## In2AlN3 (No. 186)
r²SCAN results
theoretical density: 5.98 g/cm3
energy of cohesion: 4.29 eV atom⁻¹

## Zr4ZnGa3 (No. 25)
r²SCAN results
theoretical density: 6.91 g/cm3
signed distance to the hull of all other phases (positive above): 28 meV atom⁻¹
energy of cohesion: 4.69 eV atom⁻¹
total density of states (TDOS) at EF: 0.64 per eV per atom

## Ca4GeO6 (No. 167)
r²SCAN results
theoretical density: 4.02 g/cm3
signed distance to the hull of all other phases (positive above): 88 meV atom⁻¹
energy of cohesion: 5.53 eV atom⁻¹

## CaY2Te4 (P2/m)
r²SCAN results
theoretical density: 4.95 g/cm3
signed distance to the hull of all other phases (positive above): 11 meV atom⁻¹
energy of cohesion: 4.52 eV atom⁻¹

## ZrSnTe4 (Cmc21)
optB86b-vdW results
theoretical density: 6.32 g/cm3
signed distance to the hull of all other phases (positive above): 35 meV atom⁻¹

## half-Heusler ZrPtSn
r²SCAN results
theoretical density: 10.36 g/cm3
signed distance to the hull of all other phases (positive above): -266 meV atom⁻¹
energy of cohesion: 6.00 eV atom⁻¹

## FeAs4 (No. 14)
r²SCAN results
theoretical density: 6.57 g/cm3
signed distance to the hull of all other phases (positive above): 29 meV atom⁻¹
energy of cohesion: 3.27 eV atom⁻¹

## BaSr11Al4O16F4 (No. 89)
r²SCAN+rVV10 results
theoretical density: 5.03 g/cm3
signed distance to the hull of all other phases (positive above): 1 meV atom⁻¹
energy of cohesion: 5.86 eV atom⁻¹

## Ti2Zn2Al (I4/mmm)
r²SCAN results
theoretical density: 5.51 g/cm3
signed distance to the hull of all other phases (positive above): 34 meV atom⁻¹
energy of cohesion: 3.50 eV atom⁻¹
total density of states (TDOS) at EF: 0.40 per eV per atom

## SrSbBr (No. 12)
r²SCAN+rVV10 results
theoretical density: 5.32 g/cm3
signed distance to the hull of all other phases (positive above): -34 meV atom⁻¹
energy of cohesion: 3.73 eV atom⁻¹
total density of states (TDOS) at EF: 0.01 per eV per atom

## KMg5Ga3 (No. 63)
r²SCAN results
theoretical density: 2.74 g/cm3
signed distance to the hull of all other phases (positive above): 92 meV atom⁻¹
energy of cohesion: 2.07 eV atom⁻¹
total density of states (TDOS) at EF: 0.50 per eV per atom

## KNi2Ga9 (No. 189)
r²SCAN results
theoretical density: 6.19 g/cm3
signed distance to the hull of all other phases (positive above): 43 meV atom⁻¹
energy of cohesion: 3.21 eV atom⁻¹
total density of states (TDOS) at EF: 0.34 per eV per atom

## Fe7Al12 (No. 2)
r²SCAN results
theoretical density: 4.63 g/cm3
signed distance to the hull of all other phases (positive above): 23 meV atom⁻¹
energy of cohesion: 4.22 eV atom⁻¹
total density of states (TDOS) at EF: 0.38 per eV per atom

## Sc3MgIn (Cmcm)
r²SCAN results
theoretical density: 3.95 g/cm3
signed distance to the hull of all other phases (positive above): 18 meV atom⁻¹
energy of cohesion: 3.52 eV atom⁻¹
total density of states (TDOS) at EF: 0.66 per eV per atom

## La3Rh4Ge4 (Immm)
r²SCAN results
theoretical density: 8.24 g/cm3
signed distance to the hull of all other phases (positive above): -17 meV atom⁻¹
energy of cohesion: 5.45 eV atom⁻¹
total density of states (TDOS) at EF: 0.48 per eV per atom
measured: density 8.32 g/cm³ (U3Ni4Si4 type)

## LaIr5 (P6/mmm)
optB86b-vdW results
theoretical density: 17.08 g/cm3
signed distance to the hull of all other phases (positive above): 110 meV atom⁻¹
total density of states (TDOS) at EF: 1.32 per eV per atom